Calculated properties

formula; symmetry; case; functional; remark; In-site bond length averaged over the 3 nearest neighbours [Å]
monoclinic In2CdBa2O6; No. 12; -; r²SCAN; -; 1.993
hexagonal InKSi; No. 187; constrained to the KGaSi lattice; r²SCAN; doubtful: two programs disagree under PBEsol; 2.394
monoclinic In4La4SeS; No. 12; -; r²SCAN; -; 2.766
monoclinic InHOSe; No. 11; -; r²SCAN; -; 2.308